First-principles data

Zr10AlIn6Sn (space group P-31m) by SevenNet-l3i5 (machine-learned potential) -> formation energy -0.35 eV per atom
Br$_3$Cl$_3$Cs$_2$Ge$_2$ (space group Cm) by PET-OMat-S (machine-learned potential) -> formation energy -1.39 eV per atom
AgBrFNa (space group R3m) by GGA-PBEsol -> formation energy -1.36 eV per atom
InGa3O6 (space group R-3), R-3 order with 50% unlike pairs by PBE+D3(BJ) (remark: doubtful: it includes the strain energy of another functional's geometry) -> formation energy -1.79 eV per atom
AsKZn (space group P6$_3$/mmc) by revPBE (remark: doubtful: it includes the strain energy of another functional's geometry) -> formation energy -0.45 eV per atom
NiAl2 (space group P-3m1) by GGA-PBEsol -> formation energy -0.31 eV per atom
silver indium tungstate (space group P2) by r²SCAN (remark: doubtful: it includes the strain energy of another functional's geometry) -> formation energy -1.97 eV per atom
ordered RuGe$_{0.25}$Si$_{0.75}$ (space group R3) by SCAN (remark: doubtful: it includes the strain energy of another functional's geometry) -> formation energy -0.61 eV per atom
InNbO4 (space group I-4m2) by GGA-PBEsol -> formation energy -2.23 eV per atom
CoCuPdSn (space group P3m1) by vdW-DF-C09 -> formation energy 0.24 eV per atom
Co$_3$MoRu$_3$Ti (space group P$\bar{4}$m2) by GGA-PBEsol -> formation energy -0.13 eV per atom
HfN$_4$Nb$_2$Zr (space group Pmm2) by SCAN (remark: doubtful: it includes the strain energy of another functional's geometry) -> formation energy -1.55 eV per atom